Computed values

1. ScAgCuIn intermetallic (F-43m), +2% (001) biaxial strain, out-of-plane dimension fixed: DFT-HSE06 (remark: without LO-TO splitting) highest optical phonon frequency at Γ 200 cm-1
2. RbVCl3 (rubidium vanadium chloride) (P6_3/mmc): DFT-HSE06 (remark: not the ground state) theoretical band gap 3.17 eV
3. NiCu3 intermetallic (Pmmm): DFT-r2SCAN enthalpy of formation 0.03 eV atom⁻¹
4. MgZn2SeTe2 (P3m1): MS-PBEl mean atomic volume 28.6 A^3/atom